Computed values

A C atom (bonded to H and 2 C, and to Si of the surface) of intact adsorbed Pt(MeCp)Me3 on bare β-Si3N4(0001) (coverage 0.67 per nm²) was studied in r²SCAN on r²SCAN+rVV10 geometries (remark: the surface is metastable, as it has a lower form; partly dissociated, with a bond stretched by over 18%; at best metastable, as a reacted form is lower), where its C Bader charge (ground state) equals -0.60 e, its Bader charge on C in the core-hole state, including the charge of the hole equals -1.42 e and its Bader electron gain ΔN of the adsorbate in response to core ionization (overestimates the transferred charge) equals 0.23.

A C atom (bonded to H and 3 F) of intact adsorbed CHF3 on fluorinated m-HfO₂(-111) at a coverage of 18.3 F atoms nm⁻² (adsorption density 0.76 nm⁻²) was studied in r²SCAN on r²SCAN+rVV10 geometries (remark: the surface is metastable, as it has a lower form), where its C Bader charge (ground state) equals 1.79 e, its Bader charge on C in the core-hole state, including the charge of the hole equals 0.90 e and its Bader electron gain ΔN of the adsorbate in response to core ionization (overestimates the transferred charge) equals 0.07.

Within r²SCAN on r²SCAN+rVV10 geometries, a surface C atom (bonded to 3 H, and to N of the adsorbate; 0.5 Å above the adsorbate-free surface's top heavy atom) beside reacted NO (turned into CH3NO (with CH3 from the slab, on Si)) on amorphous SiO2 with 4.1 Si-CH3 per nm² (coverage 0.69 per nm²) (remark: one small patch, and a learned potential made the glass; other products may be lower) is found to have a C Bader charge (ground state) of 0.35 e and a Bader charge on C in the core-hole state, including the charge of the hole of -0.77 e.

A C atom (bonded to H, N and C; one of 2 alike) of intact adsorbed pyridine on hydroxylated hexagonal La2O3(0001), with 10.0 OH per nm² (coverage 0.83 per nm²) was studied in r²SCAN on r²SCAN+rVV10 geometries (remark: one of several forms of this termination; the surface is metastable, as it has a lower form; a little less sure, as it converged slowly), where its Bader charge on C in the core-hole state, including the charge of the hole equals -0.71 e and its Bader electron gain ΔN of the adsorbate in response to core ionization (overestimates the transferred charge) equals 0.13.